According to r2SCAN+rVV10, Y4ZrSb5 in I4/m has a bulk modulus of 72 GPa.
According to r2SCAN, tetragonal barium metaplumbate has an electrons per atom (filled shells, O 2p) of 5.1 and a band centre from the valence band top (filled shells, O 2p) of -1.43 eV.